crystal & system & functional & remark & C_Q(¹¹⁵In) [MHz] \\
\hline
low-density a-InGaZnO4 (ρ = 5.24 g/cm³) & In atom (bonded to 5 O at 2.06 to 2.33 Å), pristine, quenched model 5 & LAK on r²SCAN geometries & such values missed their lab check, which had only other elements; a learned potential made the glass; the sign means little, as η is near 1 & -240 \\